Computed values

DFT (r2SCAN) gives Zr4AuC2Sb in P-6m2 an unscreened Drude plasma energy of 3.63 eV, a lowest principal unscreened plasma frequency of 2.65 eV, a position of the lowest plasmon resonance of 16.21 eV, a plasmonic figure of merit −ε′/ε″ at 633 nm of 0.14, a solar absorptance at zero transmittance of 43 % and a visible light transmission (VLT) through a 10 nm film of 34 %.